Relaxed structures from a DFT study of Pb on Al's site in Ga3AlAs4 (P-43m)

They can include metastable forms and reference structures, such as a clean host or a free molecule. Learned potentials proposed many of the starting structures, and made any amorphous part.

A periodic cell (Al5As24Ga18Pb, net moment 1 μB), relaxed in DD-RSH-CAM:
48
Lattice="-5.6712 -5.6712 5.6712 -5.6712 5.6712 5.6712 -5.6712 0 -11.3425" pbc="T T T"
As -9.768 4.087 -7.232
As -9.942 -1.401 -7.057
As -7.045 1.387 -7.095
Pb -11.337 -5.669 -5.659
Ga -8.449 -2.771 -5.665
Al -11.337 0.022 -5.665
Al -5.634 0.012 -5.682
Ga -8.441 2.79 -5.656
As -12.726 -1.402 -4.271
As -9.92 1.421 -4.252
As -7.04 -1.36 -4.249
As -9.768 -4.085 -4.092
As -12.906 4.084 -4.096
Ga -2.873 0.005 -2.874
Ga -11.336 -2.772 -2.777
Ga -5.666 -2.82 -2.829
Ga -14.132 0.012 -2.85
Ga -8.5 0.013 -2.833
Ga -11.323 2.791 -2.774
As -7.061 -4.227 -1.373
As -9.924 -1.352 -1.372
As -4.253 -1.405 -1.413
As -12.749 1.395 -1.36
As -7.076 1.43 -1.424
As -9.908 4.26 -1.404
Ga -8.499 -2.797 0.006
Al -5.669 0.014 -0.037
Ga -8.5 2.828 0.005
Al -11.334 0.017 0.055
As -9.934 -4.226 1.388
As -12.748 -1.405 1.429
As -7.075 -1.358 1.392
As -9.922 1.431 1.438
As -4.25 1.394 1.374
As -7.091 4.261 1.415
Ga -11.333 -2.82 2.841
Ga -5.662 -2.777 2.797
Ga -8.498 0.013 2.846
Ga -5.677 2.793 2.784
Ga -14.128 0.01 2.887
Ga -2.868 0.013 2.862
As -7.229 -4.095 4.112
As -9.956 -1.362 4.265
As -7.078 1.423 4.264
Ga -8.547 -2.775 5.678
Al -11.363 0.012 5.696
Ga -8.557 2.789 5.665
As -9.953 1.389 7.111

A periodic cell (Al5As24Ga18Pb, charge -1), relaxed in DD-RSH-CAM:
48
Lattice="-5.6712 -5.6712 5.6712 -5.6712 5.6712 5.6712 -5.6712 0 -11.3425" pbc="T T T"
As -7.088 1.366 -7.129
Ga -8.467 -2.761 -5.716
Al -5.607 0.055 -5.711
Ga -8.506 2.793 -5.731
Pb -11.023 -5.415 -5.359
As -7.023 -1.321 -4.314
As -9.94 1.425 -4.267
As -9.304 -3.621 -3.628
Ga -8.527 -0.019 -2.859
Ga -2.869 -0.009 -2.867
Ga -5.677 2.831 -2.855
Ga -11.39 -2.77 -2.794
Ga -5.736 -2.812 -2.832
Ga -11.406 2.791 -2.829
As -4.283 -1.419 -1.429
As -9.98 -1.327 -1.359
As -12.782 1.372 -1.387
As -7.104 1.413 -1.445
As -9.949 4.218 -1.435
Ga -8.496 -2.795 -0.053
Al -5.675 0.013 -0.039
Ga -8.527 2.813 -0.012
Al -11.356 0.049 0.078
As -9.902 -4.209 1.369
As -12.774 -1.447 1.392
As -7.085 -1.378 1.381
As -4.247 1.384 1.363
As -7.111 4.234 1.407
As -9.945 1.449 1.467
Ga -5.723 -2.837 2.808
Ga -2.868 -0.055 2.807
Ga -8.516 -0.004 2.835
Ga -5.686 2.78 2.779
Ga -14.127 -0.045 2.889
As -7.134 -4.265 4.184
As -4.307 -1.415 4.245
As -4.246 4.148 4.16
As -9.951 -1.403 4.254
As -12.703 1.38 4.324
As -7.1 1.41 4.255
Ga -8.515 -2.85 5.611
Al -11.327 -0.026 5.727
Al -5.678 0.01 5.665
Ga -8.577 2.788 5.661
As -7.091 -1.417 7.035
As -9.946 1.369 7.127
As -7.183 4.144 7.101
Ga -8.503 -0.059 8.502
